Computed values

Crystal & Space group & Method & Mean atomic volume [Å³/atom] \\
\hline
Al3Au2Zn & P4/mmm & BLYP & 18.3 \\
MgTaCo$_{2}$ & P4/mmm, #123 & MACE-MPA-0 (machine-learned potential) & 14.2 \\